Calculations on a (110)-oriented AuCsC2 surface (No. 123) (13.4 Å thick film) with r2SCAN+rVV10+SOC yield a surface formation energy of 0.2 J m⁻². With PBEsol, we obtain for a (100)-oriented AlGa2N2P surface (No. 44) (10.2 Å thick film) a surface formation energy of 1.0 J m⁻². Calculations on a (10-11)-oriented In4Rh2Ir surface (No. 166) (11.5 Å thick film) with optB88-vdW yield an electron work function of 4.2 eV. With PBEsol, we obtain for a F-on-O substitution (4-fold site) in M-TaGdO4 (1 of 16 replaced) a calculated largest eigenvalue gap in the neighborhood of the Fermi level of 3.584 eV and a calculated E_gap (HOMO-LUMO) of 0.000 eV. Calculations on a neutral missing Ga atom (site 5 of 5) in Ga7PdY2 (No. 115) (30-atom cell, chemical potentials of the pure elements) with HSE06 (remark: doubtful: it includes the strain energy of another functional's geometry) yield an energy of formation of -0.1 eV. Calculations on a (010)-oriented TiSc5As6 surface (No. 12) (17.0 Å thick film) with BEEF-vdW yield an electron work function of 4.1 eV. With PET-MAD-S 1.6 (machine-learned potential), we obtain for NbKCsFrO4 (No. 82) (remark: doubtful: the cell and its end members may not have kept one structure) a ΔH_mix relative to FrK2NbO4 (I-42m) and FrCs2NbO4 (I-42m) of -0.124 meV atom⁻¹. With r²SCAN, we obtain for PdPtGe4 (No. 166) a lattice constant a of 4.253 Å and a cell parameter along the c axis of 20.82 Å. Calculations on a (110)-oriented ZnCrZr2 surface (No. 123) (11.5 Å thick film) with LDA (remark: doubtful: it includes the strain energy of another functional's geometry) yield a surface formation energy of 2.3 J m⁻². With r²SCAN, we obtain for a Pb-on-Ge substitution in PdBaGeSi2 (No. 107) (1 of 5 replaced) a substitution energy E_sub of 0.4 eV. Calculations on a film with its surfaces parallel to the (010) planes of HgMgS2 (film thickness ~9 Å, plane indexed on the ordered lattice, Cd replacing the outermost Hg atoms) with vdW-DF3-opt1 yield an IP of 6.1 eV. Calculations on AgSn5Sb4 (I4/mmm) with BEEF-vdW yield a density of states within about 0.2 eV of the Fermi energy of 0.554 states/eV per atom. With LDA, we obtain for In2Bi2SSeTe4 (Cm) (remark: doubtful: it includes the strain energy of another functional's geometry) a ΔH_mix relative to In4SSeTe4 (Cm) and Bi4SSeTe4 (Cm) of 14.20 meV atom⁻¹. Calculations on a neutral O vacancy (site 2 of 2) in Zr2O (P-31m) (27-atom cell) with HSE06 (remark: doubtful: the average over energy may be far from the value at the Fermi level itself, and can even change the other way) yield a density of states within about 0.4 eV of the Fermi energy of 0.324 states/eV per atom. With r²SCAN, we obtain for Ni2Pd2Ca3SrAs8 (No. 8) a density of states within about 0.4 eV of the Fermi energy of 0.364 states/eV per atom and a ΔH_mix relative to Sr2PdNiAs4 (Amm2) and Ca2PdNiAs4 (Amm2) of 6.414 meV atom⁻¹. With PBEsol, we obtain for a neutral missing O atom (site 2 of 5) in W2BiAgO8 (No. 12) (24-atom cell, chemical potentials of the pure elements) an energy of formation of 3.9 eV. Calculations on In substituting for Sn (site 3 of 3) in NbSn3S7Se (P3m1) (1 in 9) with r2SCAN+D3(BJ) yield a lattice constant a of 3.606 Å, a cell parameter along the c axis of 23.90 Å, an avg. dopant–NN distance (6 neighbors) of 2.601 Å and a change in average atomic volume of -0.585 %. With PBEsol, we obtain for the (10-10) surface of Cs2SnHgBr6 (R-3) (9.2 Å film) (remark: doubtful: the cells may differ in a second way, such as a distortion that only some of them made, so their differences needn't come from the stated change) an IP of 5.8 eV. With r²SCAN, we obtain for the (100) surface of CoPd3 (I4/mmm) (3.8 Å film) a calculated band gap Eg of 0.0 eV. With PBEsol, we obtain for a neutral missing Ag atom in Ag2BaF8 (No. 97) (33-atom cell, chemical potentials of the pure elements) an energy of formation of 6.6 eV. With PBEsol, we obtain for a (100)-oriented Ca2RbCl5 surface (No. 71) (6.3 Å thick film) a calculated band gap Eg of 4.0 eV. With MACE-MPA-0 (machine-learned potential), we obtain for NiTaSrAs2 (No. 22) a bulk modulus B of 71 GPa. With B3PW91, we obtain for NaK3O2 (No. 164) an atomic volume of 30 Å3/atom. With r2SCAN+rVV10, we obtain for a (110)-oriented ZnAgSc4 surface (No. 123) (6.9 Å thick film) an electron work function of 3.3 eV. Calculations on a Cr-on-Ge substitution in GeSe2 (No. 122) (1 of 10 replaced) with r²SCAN yield a total spin moment per cell of 2 μB and a maximum local spin moment of 2.231 μB. With HSEsol, we obtain for a (11-20)-oriented SrCsBr3 surface (No. 161) (16.7 Å thick film) a calculated band gap Eg of 5.3 eV. Calculations on MnPt2O6 (P-31m) with TASK yield a net magnetic moment μ of 0.3 μ_B/atom. With HSE06+D3, we obtain for a sheet of Hf3Zr2S8Te2 (Cm) (2 layers) a calculated band gap Eg of 0.6 eV. With r2SCAN+rVV10, we obtain for Pb substituting for Sb in SnSbAs2 (R3m) (1 in 7) a lattice constant a of 3.966 Å, a cell parameter along the c axis of 22.62 Å, an avg. dopant–NN distance (3 neighbors) of 2.919 Å and a change in average atomic volume of -0.042 %. Calculations on CuScS2 (No. 156) with r²SCAN yield a c44 of 31.16 GPa, a ν_VRH of 0.304, a longitudinal acoustic velocity (polycrystalline average) of 6.068 km s⁻¹, a transverse wave speed cT in a polycrystalline solid of 3.218 km s⁻¹ and a ΘD (elastic) of 407.8 K. Calculations on a Re-on-Y substitution in AlB2-type YSi2 (12.5% Re-doped) with BEEF-vdW yield a density of states within about 0.4 eV of the Fermi energy of 0.410 states/eV per atom. Calculations on an Au-on-Ag substitution in ZnAgMg2Ba (No. 107) (1 of 9 replaced) with r²SCAN yield a density of states within about 0.4 eV of the Fermi energy of 0.629 states/eV per atom.